Calculated properties

[r2SCAN+rVV10] BiCu2InTe4 (R-3m, rhombohedral): density = 7.86 g/cm³, energy above competing phases = 124 meV/atom, cohesive energy = 3.07 eV/atom, states at Fermi level = 0.40 per eV per atom
[r2SCAN+rVV10] HfP2Se7 (C2, monoclinic): density = 4.32 g/cm³, energy above competing phases = 44 meV/atom, cohesive energy = 3.74 eV/atom
[DFT (r2SCAN)] BaTi2Se5 (P21/m, monoclinic): density = 5.10 g/cm³, energy above competing phases = 75 meV/atom, cohesive energy = 4.52 eV/atom, states at Fermi level = 0.23 per eV per atom
[DFT (r2SCAN)] In2SnO5 (Cc), no spin: density = 6.98 g/cm³, cohesive energy = 4.59 eV/atom
[DFT (r2SCAN)] CrRu6Ga4Al (Immm): density = 9.93 g/cm³, energy above competing phases = 5 meV/atom, cohesive energy = 5.04 eV/atom, states at Fermi level = 0.80 per eV per atom
[DFT (r2SCAN)] Nb3CrMn2AlSi2 (Amm2, orthorhombic): density = 6.41 g/cm³, energy above competing phases = 89 meV/atom, cohesive energy = 5.10 eV/atom, states at Fermi level = 0.38 per eV per atom
[DFT (r2SCAN)] Li4OF2 (R-3m): density = 2.18 g/cm³, energy above competing phases = 50 meV/atom, cohesive energy = 4.17 eV/atom
[r2SCAN+U] ZnNiCoScO5 (P3m1): density = 5.31 g/cm³, energy above competing phases = 160 meV/atom
[DFT (r2SCAN)] eta-carbide W3Mn3C: density = 13.54 g/cm³, energy above competing phases = 68 meV/atom, cohesive energy = 5.87 eV/atom, states at Fermi level = 0.41 per eV per atom
[DFT (r2SCAN)] Mo2MnB4 (Immm, orthorhombic): density = 7.31 g/cm³, energy above competing phases = 98 meV/atom, cohesive energy = 5.99 eV/atom, states at Fermi level = 0.36 per eV per atom
[DFT (r2SCAN)] MgAl3O (P4/nmm, tetragonal): density = 2.97 g/cm³, energy above competing phases = 35 meV/atom, cohesive energy = 4.22 eV/atom, states at Fermi level = 0.23 per eV per atom
[DFT (r2SCAN)] Ba3YInSb4 (Pnma, orthorhombic): density = 5.40 g/cm³, energy above competing phases = 81 meV/atom, cohesive energy = 3.64 eV/atom
[DFT (r2SCAN)] ZnScNb2N5 (P4/mmm, tetragonal): density = 5.22 g/cm³, energy above competing phases = 354 meV/atom, cohesive energy = 5.55 eV/atom, states at Fermi level = 0.21 per eV per atom
[DFT (r2SCAN)] rocksalt yttrium mononitride (Fm-3m, cubic), spin polarisation off: density = 5.83 g/cm³, cohesive energy = 6.41 eV/atom [measured: YN (Fm-3m): density = 5.89 g/cm³ (X-ray density), cohesive energy = 1197 kJ/mol (heats of formation)]
[DFT (r2SCAN)] Ta5N3 (P321, trigonal): density = 15.50 g/cm³, energy above competing phases = 57 meV/atom, cohesive energy = 7.83 eV/atom, states at Fermi level = 0.34 per eV per atom
[r2SCAN+rVV10] Y2GaP3 (Pmn21, orthorhombic): density = 4.27 g/cm³, energy above competing phases = 48 meV/atom, cohesive energy = 5.11 eV/atom, states at Fermi level = 0.05 per eV per atom
[DFT (r2SCAN)] Ru4Nb13O44 (I-4, tetragonal): density = 4.68 g/cm³, energy above competing phases = 56 meV/atom, cohesive energy = 6.17 eV/atom, states at Fermi level = 0.20 per eV per atom
[DFT (r2SCAN)] AgHf2O3(BO3) (P21/m): density = 7.23 g/cm³, energy above competing phases = 209 meV/atom, cohesive energy = 6.63 eV/atom
[r2SCAN+rVV10] MgSn2As2 (C2, monoclinic), spin polarisation off: density = 4.75 g/cm³, cohesive energy = 3.28 eV/atom
[DFT (r2SCAN)] AlWO3 (R-3, rhombohedral): density = 8.92 g/cm³, energy above competing phases = 177 meV/atom, cohesive energy = 6.45 eV/atom
[optB86b-vdW] CuTe2F (P21/c, monoclinic): density = 5.82 g/cm³, energy above competing phases = 136 meV/atom
[DFT (r2SCAN)] MoCu6 (P-1, triclinic): density = 9.32 g/cm³, energy above competing phases = 47 meV/atom, cohesive energy = 4.10 eV/atom, states at Fermi level = 0.34 per eV per atom
[DFT (r2SCAN)] Ir2O3 (R-3c): density = 13.06 g/cm³, energy above competing phases = 375 meV/atom, cohesive energy = 5.03 eV/atom
[r2SCAN+U+rVV10] AgSbO2F2 (C2/c, monoclinic): density = 6.55 g/cm³